Calculated properties

HfSiC2 (P63mc), (10-10) surface, 8.8 Å film; PET-OMat-S+D3(BJ) (machine-learned potential); surface energy 1.76 J/m2
Ge3Si2C (Imm2, No. 44), (100) facet, t_film = 3.6 Å; DFT-LDA; surface energy 1.00 J/m2
VF2 (P42/mnm), (001) surface, 6.6 Å film; CHGNet 0.3.0 (machine-learned potential); surface energy 0.77 J/m2
Mg4SSe3 (P-6m2), (11-20) surface, 8.9 Å film; DFT (PBEsol); surface energy 0.45 J/m2
2H delafossite AuAlO2, (10-10) facet, t_film = 12.7 Å; MACE-MPA-0 (machine-learned potential); surface energy 0.82 J/m2
B2 ScRu, (110) facet, t_film = 13.6 Å; DFT (PBEsol) (remark: doubtful: it includes the strain energy of another functional's geometry); surface energy 2.17 J/m2
VMnP (P4/nmm, No. 129), (100) facet, t_film = 8.7 Å; revPBE (remark: doubtful: it includes the strain energy of another functional's geometry); surface energy 1.96 J/m2
monoclinic HfO2, (010) facet, t_film = 7.7 Å; PET-OMat-S (machine-learned potential); surface energy 2.45 J/m2